Compound  Space group  System  Method  Remark  Result
LiSc4AgZn2  C2/m  -  BEEF-vdW  -  N(E) within ~0.4 eV of E_F 1.069 states/eV per atom
Nb2Ni3Si  P63/mmc  (10-10) surface, 8.3 Å film  r2SCAN meta-GGA  -  mean nearest-neighbor separation 2.414 Å; vertical distance between the film's topmost and bottommost nuclei 6.834 Å; shortest interatomic contact 2.309 Å
ordered ZrIn0.5Al0.5  P4/mmm, No. 123  neutral zirconium vacancy defect, 32-atom cell, from the pure elements  DFT (PBEsol)  -  E_f 1.98 eV
MgPb3S2Se2  R3m, No. 160  germanium-for-lead substitution (next to 6 S), 1 in 12  r2SCAN meta-GGA  -  theoretical largest E_g near the Fermi energy 0.626 eV; theoretical energy gap between occupied and unoccupied states 0.626 eV
Ir2PdSi2  P4/mbm  (100) surface, 10.5 Å film  BLYP  -  N(E) within ~0.2 eV of E_F 0.447 states/eV per atom
Ca5LaN4  C2/m  (010) surface, 7.2 Å film  PET-OMat-S (machine-learned potential)  -  γ_surf 0.65 J m⁻²
NbFePd14  P4/mmm, No. 123  neutral palladium vacancy defect (site 3 of 5), 32-atom cell  r2SCAN meta-GGA  -  N(E) within ~0.4 eV of E_F 0.926 states/eV per atom; spin polarisation of the electronic states near the Fermi level -15.19 %; maximum site-projected spin moment 3.610 Bohr magnetons
UB12  Fm-3m, No. 225  (001) face, 7.4 Å film  MS-PBEl  doubtful: it includes the strain energy of another functional's geometry  γ_surf 4.24 J m⁻²
TiMnIrZn  F-43m, No. 216  (110) face, 4.2 Å film  mBEEF  doubtful  net magnetization 0.77 Bohr magnetons per atom
GeAs2  Pbam, No. 55  2D sheet, 2 layers  rVV10  -  energy of cleavage 0.46 J m⁻²
ordered Ba0.75Sr0.25Mg2  P3m1, No. 156  -  r2SCAN meta-GGA  -  a 6.614 Å; c lattice constant 10.54 Å
SbAs3Ag4Se8  R-3m  -  DFT-LDA  doubtful: it includes the strain energy of another functional's geometry  mixing energy relative to SbAgSe2 and AsAgSe2 in the R-3m structure 8.375 meV atom⁻¹
PtNi3Si5  P3m1, No. 156  neutral nickel vacancy defect (next to 1 Pt and 7 Si), 36-atom cell, from the pure elements  DFT (PBEsol)  -  E_f 2.02 eV
MgZrAl  P-62m, No. 189  (10-10) face, 13.6 Å film  PET-OMat-S (machine-learned potential)  -  γ_surf 1.40 J m⁻²
Ta3Mo5  I4mm, No. 107  (100) face, 9.0 Å film  r2SCAN meta-GGA  -  N(E) within ~0.2 eV of E_F 0.722 states/eV per atom
MoVTe4  Cm, No. 8  2D sheet, 2 layers  r2SCAN+D3(BJ)  -  mean nearest-neighbor separation 2.695 Å; thickness between the outermost atoms 10.66 Å; average interlayer spacing 6.645 Å